DFT results

| Compound | Symmetry | Theory | Net moment [μB per atom] |
|---|---|---|---|
| Cs₄CrGeBr₁₂ | R-3m, no. 166 | PBEsol | 0.12 |